compound; space group; theory; DOS at EF [per eV per atom]
NiPd2AuAl4; R-3m; r2SCAN; 0.27